one adsorbed Cu atom at a B-type step (triangular microfacet) of Cu(111) with an alternating Cu–Ru step edge was studied in transition-state theory on r²SCAN+rVV10 with PBEsol's prefactor (remark: this method missed its lab check on barriers; the added element's arrangement is assumed; the prefactor is assumed, and may be tenfold off; only a scale, as the barrier is under 3 kT), where its per-path rate constant for interlayer exchange down the step at 25 °C equals 1.4e+12 s⁻¹, its per-path rate constant for interlayer exchange down the step at 100 °C equals 1.5e+12 s⁻¹, its per-path rate constant for interlayer exchange down the step at 250 °C equals 1.6e+12 s⁻¹ and its per-path rate constant for interlayer exchange down the step at 400 °C equals 1.6e+12 s⁻¹. an Mo adatom at a close-packed step on Mo(110) with Ag at alternate step-edge sites was studied in transition-state theory on r²SCAN+rVV10 (remark: this method missed its lab check on barriers; the adatom is metastable, as it's lower once it enters or rearranges the surface; the slab's magnetism may be an artefact; the added element's arrangement is assumed; the prefactor is assumed, and may be tenfold off), where its per-path rate constant for interlayer exchange down the step at 25 °C equals 150000 s⁻¹, its per-path rate constant for interlayer exchange down the step at 100 °C equals 4e+06 s⁻¹, its per-path rate constant for interlayer exchange down the step at 250 °C equals 1.7e+08 s⁻¹ and its per-path rate constant for interlayer exchange down the step at 400 °C equals 1.4e+09 s⁻¹.